Simulation summary

| Compound | Space group | Method | Result |
|---|---|---|---|
| CsSnP | No. 186 | DFT-r2SCAN | net spin moment 0.00 μ_B/atom |
| Al14P8Te9(100) surface | No. 4 | DFT-r2SCAN | ionisation energy 5.26 eV |
| type-I clathrate Ge | No. 223 | DFT-r2SCAN | net spin moment 0.00 μ_B/atom |
| WMo2S14 | No. 5 | HSE06+D3 | volume 22.5 A^3/atom |